BiOF (space group P3m1) by SevenNet-l3i5+D3(BJ) (machine-learned potential) (remark: without LO-TO splitting) -> highest-frequency Γ mode without LO–TO splitting 340 1/cm
MgAuGa (space group F-43m) by GGA-PBEsol (remark: without LO-TO splitting) -> highest-frequency Γ mode without LO–TO splitting 240 1/cm